DFT results

According to DFT-r2SCAN, the (0001) surface of YHf2N3 (space group P63/mmc) has a surface energy σ of 1.99 J/m^2. According to r²SCAN+rVV10, a (011̄2) slab of Dy₂SeS (space group #160) has a surface energy σ of 1.14 J/m^2. According to DFT-r2SCAN, a (112) slab of Nb₂Ga₃Al₃ (space group #115) has a surface energy σ of 1.63 J/m^2. At the r²SCAN+rVV10 level, the (011) surface of PbS (space group Pnma) shows a surface energy σ of 0.28 J/m^2. According to r²SCAN+rVV10, a (101̄) slab of Sc₆Sb₅Te (space group #12) has a surface energy σ of 0.70 J/m^2. According to RPBE, the (31-1) surface of Cd2Sn2Sb3As (space group C2) has a surface energy σ of 0.25 J/m^2. At the DFT-r2SCAN level, a (112̄3) slab of ZnInPS (space group #160) (remark: may be polar) shows a surface energy σ of 0.76 J/m^2. According to r²SCAN+rVV10, the (210) surface of Cd3BeTe4 (space group P-43m) has a surface energy σ of 0.47 J/m^2. At the DFT-r2SCAN level, a (111) slab of CdZn₇In₈Al₈O₃₂ (space group #42) shows a surface energy σ of 1.41 J/m^2. At the DFT-r2SCAN level, a (112̄0) slab of D019 Ni₃Sn (no spin) shows a surface energy σ of 1.75 J/m^2. According to DFT-r2SCAN, a (112̄3) slab of Ga₂Al₄O₉ (space group #165) has a surface energy σ of 1.93 J/m^2. According to DFT-r2SCAN, the (120) surface of MgIn2GeN4 (space group Pmn21) has a surface energy σ of 1.66 J/m^2. At the DFT-r2SCAN level, the (010) surface of LiTl7Ti8W8O40F8 (space group Cm) shows a surface energy σ of 0.63 J/m^2. At the DFT-r2SCAN level, a (112̄2) slab of Sc₅Sb₃S (space group #193) shows a surface energy σ of 0.90 J/m^2. At the DFT-r2SCAN level, a (100) slab of Cu₂HgSiSe₂S₂ (space group #5) shows a surface energy σ of 0.31 J/m^2. At the DFT-r2SCAN level, a (011) slab of BaAg₂SiTe₄ (space group #23) (remark: perhaps lowered by a distortion) shows a surface energy σ of 0.33 J/m^2. According to DFT-r2SCAN, a (111) slab of Zr₂CoNi (space group #225) has a surface energy σ of 1.92 J/m^2. At the DFT-r2SCAN level, a (310) slab of A-site-ordered perovskite SrCu₃Sn₄O₁₂ (remark: may be polar) shows a surface energy σ of 1.58 J/m^2. According to DFT-r2SCAN, a (101) slab of Ba₃Ag₄Sn₄ (space group #71) has a surface energy σ of 0.68 J/m^2. According to DFT-r2SCAN, the (011) surface of Cu8Ga7AlO16 (space group P1) has a surface energy σ of 1.30 J/m^2. According to DFT-r2SCAN, a (001) slab of Fe₂Al₃ (space group #139) has a surface energy σ of 1.21 J/m^2. At the r²SCAN+rVV10 level, a (001) slab of Ba₂TiO₄ (space group #139) shows a surface energy σ of 0.58 J/m^2. According to DFT-r2SCAN, a (001) slab of HeCa₃Al₂O₆ (space group #139) has a surface energy σ of 1.00 J/m^2. At the DFT-r2SCAN level, a (001) slab of Sc₅Ge₄ (space group #64) shows a surface energy σ of 1.31 J/m^2.